Computed values

Q: What does HSE06 give for Ga on Si's site next to interstitial Mn in diamond cubic Si [Fd-3m] (charge 0, spin 2, about Cs symmetry, nucleus: Si with 3 Si at 2.34 to 2.39 Å, 1 Ga at 2.45 Å and 1 Mn at 2.77 Å, 2.77 Å from the atom with the most spin) (remark: the isotropic part lacks core polarization)?
A: The ²⁹Si isotropic hf coupling (Axx + Ayy + Azz)/3 is -6.22 MHz and the anisotropic part b of the silicon-29 hyperfine interaction (where A∥ = a + 2b) is -0.81 MHz.

Q: What does DD-PBE0 on HSE06 geometries give for a pair made of antisite Si on the C sublattice and a Ga atom occupying a Si lattice site (Si(C)–Ga(Si)) in 4H-SiC (4H polytype, charge 0, spin 1/2, on the hexagonal site of Si and the quasi-cubic site of C, about Cs symmetry, nucleus: Si with 3 C at 1.87 to 1.88 Å and 1 Si at 2.15 Å, 2.15 Å from the atom with the most spin, mean of 2 alike) (remark: the isotropic part lacks core polarization)?
A: The ²⁹Si isotropic hf coupling (Axx + Ayy + Azz)/3 is 6.45 MHz and the anisotropic part b of the silicon-29 hyperfine interaction (where A∥ = a + 2b) is -2.81 MHz.

Q: What does DD-PBE0 on HSE06 geometries give for a pair made of antisite Si on the N sublattice and an O atom occupying a N lattice site (Si(N)–O(N)) in beta-Si3N4 (charge -1, spin 1/2, on the N site with 3 Si at a mean 1.74 Å and the N site with 3 Si at a mean 1.74 Å, about C1 symmetry, nucleus: Si with 1 O at 1.66 Å, 2 N at 1.73 to 1.75 Å and 1 Si at 2.17 Å, 3.22 Å from the atom with the most spin) (remark: the isotropic part lacks core polarization)?
A: The ²⁹Si isotropic hf coupling (Axx + Ayy + Azz)/3 is -29.5 MHz and the anisotropic part b of the silicon-29 hyperfine interaction (where A∥ = a + 2b) is -3.61 MHz.